formula, symmetry, case, method, remark, result
Ru, P63/mmc, "interstitial S, most stable site, S next to 6 Ru, S taken from S2 gas", r²SCAN, "not checked against measurements; the small cell strains the interstitial, raising its energy", solution energy without ZPE correction 3.37 eV; ZPE-corrected solution energy 3.43 eV
one excess Ti atom in hydrogenated a-SiCN at 39 at.% H, -, "q = +1, midgap Fermi level, mean over the most stable site in each supercell", r²SCAN, not checked against measurements; the glass is a bond-switching model, E_sol vs. bulk Ti 0.56 eV; E_sol (ref. free Ti atom) -4.08 eV
NiSi2, Fm-3m, "Rh substituting for Si (Rh_{Si}), chemical potentials bounded by the elemental phases or spontaneous vacancy formation, competing compounds not considered", PBEsol on r²SCAN geometries, not checked against measurements; may not be converged with the cell's size, "Rh impurity formation energy in the Ni-rich limit, referenced to bulk Rh -1.60 eV; Rh impurity formation energy in the Si-rich limit, referenced to bulk Rh -0.92 eV"
Ti5Si3, P63/mcm, "Ge substituting for Ti (Ge_{Ti}), lowest-energy inequivalent site, rich limits bounded by the elemental phases or spontaneous vacancy formation, competing compounds not considered", r²SCAN, not checked against measurements, "Ge impurity formation energy in the Ti-rich limit, referenced to bulk Ge 2.35 eV; Ge impurity formation energy in the Si-rich limit, referenced to bulk Ge 1.05 eV"
RhSi, Pnma, "interstitial I atom (I_{i}), minimum-energy configuration, I uptake from I2 gas", r²SCAN+rVV10 on rescaled r²SCAN geometries, "not checked against measurements; the lowest interstitial has a host atom off its site, which may take a high barrier to reach; the small cell strains the interstitial, raising its energy", solution energy without ZPE correction 5.81 eV; dissolution energy with r2SCAN zero-point correction 5.84 eV
WN, Pm-3m, "Ga substituting for N (Ga_{N}), chemical potentials bounded by the elemental phases or spontaneous vacancy formation, competing compounds not considered", RPBE on r²SCAN geometries, not checked against measurements, "Ga impurity formation energy in the W-rich limit, referenced to bulk Ga 2.73 eV; Ga impurity formation energy in the N-rich limit, referenced to bulk Ga 3.21 eV"
glassy La2Si2O7, -, "one N2 molecule, at the minimum-energy site of one simulation cell, centre 2.28 Å from the closest atom of the guest-free glass, closest contact N···O = 2.63 Å", r²SCAN+rVV10, not checked against measurements; a learned potential made the glass; bonds of the glass change, "E_sol (vs. free gas, < 0 if bound) 0.25 eV; E_sol(with ZPE) − E_sol(without ZPE) 0.06 eV"
Ni3Si, Pm-3m, Al substituting for Si (Al_{Si}), PBEsol on r²SCAN geometries, not checked against measurements, solution energy of Al relative to bulk Al and bulk Si 0.28 eV
WC, P-6m2, "B trapped at a vacancy of C, B next to 6 W and 2 C, including the vacancy's formation, B taken from B2H6 with release of H2, removed C referred to the pure element", PBEsol on rescaled r²SCAN geometries, not checked against measurements, solution energy without ZPE correction 0.78 eV; dissolution energy with r2SCAN zero-point correction 0.48 eV
W2C, P-31m, Be substituting for W (Be_{W}), RPBE on r²SCAN geometries, not checked against measurements, solution energy of Be relative to bulk Be and bulk W 0.72 eV
Ti2AlN, P63/mmc, "V_N–Cl complex, Cl coordinated by 6 Ti, vacancy formation energy included, Cl from HCl releasing H2, removed N referenced to elemental N", r²SCAN+rVV10 on rescaled r²SCAN geometries, not checked against measurements, solution energy without ZPE correction 5.40 eV; dissolution energy with r2SCAN zero-point correction 5.42 eV
interstitial Mo in amorphous Y2Si2O7, -, "q = +1, midgap Fermi level, mean over the most stable site in each supercell", DD-PBE0 on r²SCAN geometries, not checked against measurements; a learned potential made the glass, E_sol (ref. free Mo atom) -2.75 eV
glassy Y2O3, -, "one H2 molecule, at the minimum-energy site of one simulation cell, centre 2.44 Å from the closest atom of the guest-free glass, closest contact H···O = 2.27 Å", PBE0-D3(BJ) on r²SCAN+rVV10 geometries, "not checked against measurements; a learned potential made the glass; for the intact gas, which may also react with the glass", "E_sol (vs. free gas, < 0 if bound) -0.02 eV"
MoN, Pnma, interstitial Cr, optB86b-vdW on r²SCAN geometries, "not checked against measurements; the perfect host can distort, which makes this less sure", E_sol(Cr) vs. bulk Cr 4.07 eV
TaN, P-62m, "Zn substituting for Ta (Zn_{Ta}), lowest-energy inequivalent site, rich limits bounded by the elemental phases or spontaneous vacancy formation, competing compounds not considered", r²SCAN, not checked against measurements; may not be converged with the cell's size, "Zn impurity formation energy in the Ta-rich limit, referenced to bulk Zn 3.14 eV; Zn impurity formation energy in the N-rich limit, referenced to bulk Zn 0.44 eV"
normal-density amorphous SiO2 prepared by bond switching with a single Ag interstitial, -, "q = -1, midgap Fermi level, mean over the most stable site in each supercell", HSE06 on r²SCAN geometries, not checked against measurements; the glass is a bond-switching model, E_sol (ref. free Ag atom) 2.13 eV
Mo3Si, Pm-3n, "Sb substituting for Si (Sb_{Si}), chemical potentials bounded by the elemental phases or spontaneous vacancy formation, competing compounds not considered", optB86b-vdW on r²SCAN geometries, not checked against measurements, "Sb impurity formation energy in the Mo-rich limit, referenced to bulk Sb 0.68 eV; Sb impurity formation energy in the Si-rich limit, referenced to bulk Sb 1.90 eV"
glassy Hf2Si2O5N2, -, "one triplet O2 molecule, min.-energy site, 1 cell, d(center–nearest atom) = 2.44 Å in pristine glass, min. contact d(O···O) = 2.64 Å", rev-vdW-DF2 on r²SCAN+rVV10 geometries, not checked against measurements; a learned potential made the glass; the search can miss sites where the gas takes an electron or reacts, "E_sol (vs. free gas, < 0 if bound) 0.20 eV"
Ta4N5, I4/m, "V_Ta–F complex, F uptake from HF with H2 evolution, at a site bordered by 2 Ta and 3 N, counting the cost of creating the vacancy by moving one Ta to its elemental phase", r²SCAN+rVV10 on rescaled r²SCAN geometries, not checked against measurements, solution energy without ZPE correction 3.86 eV; dissolution energy with r2SCAN zero-point correction 3.82 eV
AuAl2, Fm-3m, Ge on Au's site, optB86b-vdW on r²SCAN geometries, not checked against measurements, solution energy of Ge relative to bulk Ge and bulk Au 1.45 eV
Ta2N, P-31m, "Zn on Ta's site, rich limits set by the pure elements or spontaneous vacancies, ignoring other compounds", optB86b-vdW on r²SCAN geometries, not checked against measurements, "Zn impurity formation energy in the Ta-rich limit, referenced to bulk Zn 2.32 eV; Zn impurity formation energy in the N-rich limit, referenced to bulk Zn 0.77 eV"
an extra Sn atom in amorphous silicon oxycarbide with 9% C and no H, -, "charge +1, Fermi level at mid-gap, mean over cells' lowest sites", r²SCAN+rVV10 on r²SCAN geometries, not checked against measurements; the glass is a bond-switching model; the glass settled further in some cells, E_sol vs. bulk Sn 2.08 eV; E_sol (ref. free Sn atom) -1.31 eV
Ru2Al3, I4/mmm, "Nb on Al's site, the lowest of the inequivalent sites, rich limits set by the pure elements or spontaneous vacancies, ignoring other compounds", r²SCAN, not checked against measurements, "Nb impurity formation energy in the Ru-rich limit, referenced to bulk Nb -1.17 eV; Nb impurity formation energy in the Al-rich limit, referenced to bulk Nb 0.10 eV"
NbC, Fm-3m, interstitial Os atom (Os_{i}), r²SCAN, not checked against measurements, E_sol(Os) vs. bulk Os 8.73 eV
extra Mn atom in porous organosilicate glass (SiCOH) with two methyl groups to three Si, -, "charge state 0, averaged over the lowest-energy site in each cell", DD-PBE0 on r²SCAN geometries, not checked against measurements; the glass is a bond-switching model, E_sol (ref. free Mn atom) -0.47 eV
Ti2AlC, P63/mmc, Hf substituting for Al (Hf_{Al}), optB86b-vdW on r²SCAN geometries, not checked against measurements, solution energy of Hf relative to bulk Hf and bulk Al 1.32 eV
Ta2C, P-3m1, "interstitial N atom (N_{i}), lowest-energy site, N coordinated by 6 Ta and 2 C, relative to gas-phase N2", RPBE on rescaled r²SCAN geometries, not checked against measurements, solution energy without ZPE correction -0.66 eV; dissolution energy with r2SCAN zero-point correction -0.63 eV
extra Bi atom in porous organosilicate glass (SiCOH) with two methyl groups to three Si, -, "charge state 0, averaged over the lowest-energy site in each cell", PBEsol on r²SCAN geometries, not checked against measurements; the glass is a bond-switching model, E_sol vs. bulk Bi 2.82 eV; E_sol (ref. free Bi atom) -0.08 eV
interstitial Ru in amorphous WO3, -, "q = +1, midgap Fermi level, mean over the most stable site in each supercell", r²SCAN+rVV10 on r²SCAN geometries, not checked against measurements; a learned potential made the glass; the glass settled further in some cells; charge or spin leaves the guest in some cells, E_sol vs. bulk Ru 0.31 eV; E_sol (ref. free Ru atom) -6.36 eV
V2AlC, P63/mmc, Ge substituting for vanadium (Ge_{V}), r²SCAN, not checked against measurements, solution energy of Ge relative to bulk Ge and bulk V 4.13 eV
interstitial Be in amorphous TaC, -, "inserted into the largest voids, then relaxed, average over sites", r²SCAN, not checked against measurements; a learned potential made the glass; the glass settled further at some sites, E_sol vs. bulk Be -0.48 eV
NbAl3, I4/mmm, "Hf substituting for Nb (Hf_{Nb}), chemical potentials bounded by the elemental phases or spontaneous vacancy formation, competing compounds not considered", RPBE on r²SCAN geometries, not checked against measurements, "Hf impurity formation energy in the Nb-rich limit, referenced to bulk Hf 0.35 eV; Hf impurity formation energy in the Al-rich limit, referenced to bulk Hf -1.32 eV"